| crystal | functional | remark | log10 of the rate constant in cm³ molecule⁻¹ s⁻¹ (100 °C, high-pressure limit) | log10 of the rate constant in cm³ molecule⁻¹ s⁻¹ (200 °C, high-pressure limit) | log10 of the rate constant in cm³ molecule⁻¹ s⁻¹ (300 °C, high-pressure limit) | log10 of the rate constant in cm³ molecule⁻¹ s⁻¹ (400 °C, high-pressure limit) |
|---|---|---|---|---|---|---|
| gas-phase silylation Mo(CH2CHCH2)Cp(CO)2 + Si2Cl6 → Mo(SiCl3)Cp(CO)2 + SiCl3CH2CHCH2 | transition-state theory with Eckart tunneling on PBE0-D3(BJ)//ωB97X-D3(BJ) | not checked against measurements | -40.7 | -35.6 | -32.2 | -29.8 |
| gas-phase reaction Ta(CH$_{3}$)$_{3}$Cl$_{2}$ + PH$_{3}$ → Ta(CH$_{3}$)$_{2}$(PH$_{2}$)Cl$_{2}$ + CH$_{4}$ | transition-state theory with Eckart tunneling on PW6B95-D3(BJ)//ωB97X-D3(BJ) | the same calculation in ωB97M-V missed its lab check on rates | -27.1 | -24.4 | -22.5 | -21.2 |